First-principles data

clean InN(10-10), reaction GeH4(g) → GeH3* + H* (dissociative adsorption; GeH3 goes to the N atom and H to the In atom) at two top atoms that face each other across a trough (bare In and bare N), 1.61 nm² cell / r²SCAN+rVV10 / Ge-N internuclear distance across the new bond in the optimized product structure: 1.88 Å / H-In internuclear distance across the new bond in the optimized product structure: 1.75 Å